Q: What does r2SCAN+rVV10 give for CsMgSb in P4/nmm, #129?
A: The highest phonon frequency ω_max is 266 cm-1, the frequency of the highest longitudinal optical (LO) mode at the Γ point is 264 cm-1, the DOS-weighted average phonon frequency ωav is 120 cm-1, the θD (from mean phonon frequency) is 229 K, the width of the largest phonon bandgap is 55 cm-1 and the ZPE is 22.2 meV per atom.

Q: What does r2SCAN meta-GGA give for WRh3 in P6_3/mmc, #194?
A: The highest phonon frequency ω_max is 262 cm-1, the DOS-weighted average phonon frequency ωav is 173 cm-1, the θD (from mean phonon frequency) is 332 K, the width of the largest phonon bandgap is 0 cm-1, the ZPE is 32.2 meV per atom and the specific heat at constant volume at 298 K is 0.190 J/g·K.

Q: What does r2SCAN+rVV10 give for ordered BaTe0.8Se0.2 in Immm, #71?
A: The highest phonon frequency ω_max is 151 cm-1, the frequency of the highest longitudinal optical (LO) mode at the Γ point is 151 cm-1, the DOS-weighted average phonon frequency ωav is 84 cm-1, the θD (from mean phonon frequency) is 162 K, the width of the largest phonon bandgap is 0 cm-1 and the ZPE is 15.7 meV per atom.

Task: estimate the r2SCAN meta-GGA result for LaPdSbO6 in P312, #149.
Answer: highest phonon frequency ω_max 686 cm-1, frequency of the highest longitudinal optical (LO) mode at the Γ point 683 cm-1, DOS-weighted average phonon frequency ωav 368 cm-1, θD (from mean phonon frequency) 707 K, width of the largest phonon bandgap 135 cm-1 and ZPE 68.5 meV per atom

Q: What does r2SCAN+rVV10 give for Ag2HgSiTe3Se in Cm?
A: The highest phonon frequency ω_max is 426 cm-1, the frequency of the highest longitudinal optical (LO) mode at the Γ point is 421 cm-1, the DOS-weighted average phonon frequency ωav is 125 cm-1, the θD (from mean phonon frequency) is 240 K, the width of the largest phonon bandgap is 141 cm-1 and the ZPE is 23.3 meV per atom.

Task: estimate the r2SCAN+rVV10 result for C8H11FeO5 in P2_1/m, #11.
Answer: highest phonon frequency ω_max 3776 cm-1

Q: What does r2SCAN+rVV10 give for ordered ZrSe0.5S1.5 in C2/m, #12?
A: The highest phonon frequency ω_max is 340 cm-1, the frequency of the highest longitudinal optical (LO) mode at the Γ point is 338 cm-1, the DOS-weighted average phonon frequency ωav is 200 cm-1, the θD (from mean phonon frequency) is 384 K, the width of the largest phonon bandgap is 0 cm-1 and the ZPE is 37.2 meV per atom.

Task: estimate the r2SCAN+rVV10 result for Pb2O3 in R-3.
Answer: highest phonon frequency ω_max 550 cm-1, DOS-weighted average phonon frequency ωav 255 cm-1, θD (from mean phonon frequency) 489 K, width of the largest phonon bandgap 42 cm-1, ZPE 47.4 meV per atom and specific heat at constant volume at 298 K 0.230 J/g·K

Q: What does r2SCAN meta-GGA give for Sc2O3 in R-3c?
A: The highest phonon frequency ω_max is 729 cm-1, the frequency of the highest longitudinal optical (LO) mode at the Γ point is 729 cm-1, the DOS-weighted average phonon frequency ωav is 368 cm-1, the θD (from mean phonon frequency) is 707 K, the width of the largest phonon bandgap is 0 cm-1 and the ZPE is 68.5 meV per atom.

Q: What does r2SCAN meta-GGA give for SrMg3(P2O7)2 in P2_1/c, #14?
A: The highest phonon frequency ω_max is 1249 cm-1, the frequency of the highest longitudinal optical (LO) mode at the Γ point is 1249 cm-1, the DOS-weighted average phonon frequency ωav is 505 cm-1, the θD (from mean phonon frequency) is 968 K, the width of the largest phonon bandgap is 171 cm-1 and the ZPE is 93.8 meV per atom.

Q: What does r2SCAN meta-GGA give for CrRh2Te4 in C2/m, #12?
A: The highest phonon frequency ω_max is 213 cm-1, the DOS-weighted average phonon frequency ωav is 135 cm-1, the θD (from mean phonon frequency) is 260 K, the width of the largest phonon bandgap is 8 cm-1, the ZPE is 25.2 meV per atom and the specific heat at constant volume at 298 K is 0.219 J/g·K.

As measured, HfC (Fm-3m) has a Debye temperature of 553 K (from elastic constants, per gram-atom basis, average or preferred value).
Task: estimate the r2SCAN meta-GGA result for rock salt hafnium(IV) carbide.
Answer: highest phonon frequency ω_max 706 cm-1, DOS-weighted average phonon frequency ωav 362 cm-1, θD (from mean phonon frequency) 695 K, width of the largest phonon bandgap 176 cm-1, ZPE 67.3 meV per atom and specific heat at constant volume at 298 K 0.197 J/g·K

Task: estimate the r2SCAN meta-GGA result for SrDy2O4 in Pnma.
Answer: highest phonon frequency ω_max 625 cm-1, frequency of the highest longitudinal optical (LO) mode at the Γ point 625 cm-1, DOS-weighted average phonon frequency ωav 277 cm-1, θD (from mean phonon frequency) 531 K, width of the largest phonon bandgap 38 cm-1 and ZPE 51.5 meV per atom

Q: What does r2SCAN meta-GGA give for SrAlSiN3 in P2_1, #4?
A: The highest phonon frequency ω_max is 1047 cm-1, the frequency of the highest longitudinal optical (LO) mode at the Γ point is 1047 cm-1, the DOS-weighted average phonon frequency ωav is 474 cm-1, the θD (from mean phonon frequency) is 909 K, the width of the largest phonon bandgap is 30 cm-1 and the ZPE is 88.1 meV per atom.

Q: What does r2SCAN meta-GGA give for NiGe3P4 in I-42m (remark: may be too low, without LO-TO splitting)?
A: The highest phonon frequency ω_max is 421 cm-1.

Task: estimate the r2SCAN+rVV10 result for FeNbTe3 in P2_1/m, #11 (remark: may be too low, without LO-TO splitting).
Answer: highest phonon frequency ω_max 272 cm-1

Task: estimate the r2SCAN+U result for In2AlCrO6 in R3, #146.
Answer: highest phonon frequency ω_max 698 cm-1, frequency of the highest longitudinal optical (LO) mode at the Γ point 688 cm-1, DOS-weighted average phonon frequency ωav 388 cm-1, θD (from mean phonon frequency) 744 K, width of the largest phonon bandgap 18 cm-1 and ZPE 72.1 meV per atom

Task: estimate the r2SCAN+rVV10 result for copper(II) hydroxyfluoride in P2_1/c, #14.
Answer: highest phonon frequency ω_max 3374 cm-1, frequency of the highest longitudinal optical (LO) mode at the Γ point 3374 cm-1, DOS-weighted average phonon frequency ωav 658 cm-1, θD (from mean phonon frequency) 1262 K, width of the largest phonon bandgap 2075 cm-1 and ZPE 122.3 meV per atom

Q: What does r2SCAN meta-GGA give for Hf2TlC in P6_3/mmc, #194?
A: The highest phonon frequency ω_max is 617 cm-1, the DOS-weighted average phonon frequency ωav is 234 cm-1, the θD (from mean phonon frequency) is 450 K, the width of the largest phonon bandgap is 315 cm-1, the ZPE is 43.6 meV per atom and the specific heat at constant volume at 298 K is 0.150 J/g·K.

Q: What does r2SCAN+rVV10 give for mercury(I) nitrite in P2_1/c, #14?
A: The highest phonon frequency ω_max is 1425 cm-1, the frequency of the highest longitudinal optical (LO) mode at the Γ point is 1416 cm-1, the DOS-weighted average phonon frequency ωav is 399 cm-1, the θD (from mean phonon frequency) is 764 K, the width of the largest phonon bandgap is 495 cm-1 and the ZPE is 74.1 meV per atom.

Q: What does r2SCAN+rVV10 give for C7H5Br2O2Re in P2_1/m, #11?
A: The highest phonon frequency ω_max is 3263 cm-1, the frequency of the highest longitudinal optical (LO) mode at the Γ point is 3263 cm-1, the DOS-weighted average phonon frequency ωav is 899 cm-1, the θD (from mean phonon frequency) is 1725 K, the width of the largest phonon bandgap is 1129 cm-1 and the ZPE is 167.2 meV per atom.

Task: estimate the r2SCAN+rVV10 result for HgAsP in R3m, #160.
Answer: highest phonon frequency ω_max 428 cm-1, DOS-weighted average phonon frequency ωav 157 cm-1, θD (from mean phonon frequency) 302 K, width of the largest phonon bandgap 142 cm-1, ZPE 29.3 meV per atom and specific heat at constant volume at 298 K 0.226 J/g·K

Q: What does r2SCAN+rVV10 give for Mn2TaS6 in C2/m, #12?
A: The highest phonon frequency ω_max is 398 cm-1, the DOS-weighted average phonon frequency ωav is 229 cm-1, the θD (from mean phonon frequency) is 439 K, the width of the largest phonon bandgap is 12 cm-1, the ZPE is 42.5 meV per atom and the specific heat at constant volume at 298 K is 0.414 J/g·K.

Q: What does r2SCAN meta-GGA give for Fe2Co3 in I4/mmm?
A: The highest phonon frequency ω_max is 324 cm-1, the DOS-weighted average phonon frequency ωav is 230 cm-1, the θD (from mean phonon frequency) is 441 K, the width of the largest phonon bandgap is 0 cm-1, the ZPE is 42.8 meV per atom and the specific heat at constant volume at 298 K is 0.389 J/g·K.